Calculated properties

Crystal & Space group & Functional & Remark & Hydrogen interstitial migration energy along the most favorable pathway [eV] \\
\hline
zircon-type lutetium orthovanadate & I4$_{1}$/amd & r2SCAN (on a learned potential's structures, which DFT didn't relax again where its forces were small, with any size correction from that potential's own relaxations) & here with no correction for the supercell's size & 0.375 \\